Task: estimate the HSE06 result for MgY₂S₃ [P3̄m1, no. 164] (remark: doubtful: it includes the strain energy of another functional's geometry).
Answer: formation energy -1.97 eV/atom

Task: estimate the r2SCAN result for a neutral vacancy on the Mo sublattice (V(Mo)) (site 3 of 3) in TiMo₃S₆Te₂ [P1, no. 1] (supercell of 24 atoms) (remark: doubtful: the cell, or its vacuum, may be too small for this result).
Answer: density of states within about 0.4 eV of the Fermi level 0.519 states/eV per atom

Task: estimate the r2SCAN+rVV10 result for a Zr dopant on a Mn site (Zr(Mn)) in CrB-type manganese monoboride (sublattice concentration 1/12).
Answer: density of states within about 0.4 eV of the Fermi level 0.374 states/eV per atom, spin polarisation near the Fermi level 10.55 %, net spin moment of the cell 22.78 μB and largest spin moment on one atom 2.295 μB

Q: What does PBEsol+D3(BJ) give for Zn4In4PO9 [Cm] (close pair) (remark: doubtful: it includes the strain energy of another functional's geometry)?
A: The interaction energy of the pair (negative for attraction) is -0.937 eV.

Q: What does r2SCAN give for Pb₂HfRuO₆ [I4/m, no. 87]?
A: The lattice constant a is 5.673 Å and the lattice constant c is 8.134 Å.

Q: What does r2SCAN give for Hf2RuAl3 [R-3m]?
A: The density of states within about 0.4 eV of the Fermi level is 0.698 states/eV per atom.

Q: What does r2SCAN+rVV10 give for Mo₂Ru₃Ni(112̄0) [P3m1, no. 156] (t_film = 4.1 Å)?
A: The surface energy is 3.11 J/m2.

Task: estimate the PBEsol+DMFT result for Ru₂CoNi₂Al₅ [P4/mmm, no. 123].
Answer: largest lasting moment of a d shell in the paramagnet 0.284 μB and largest instantaneous moment of a d shell 1.364 μB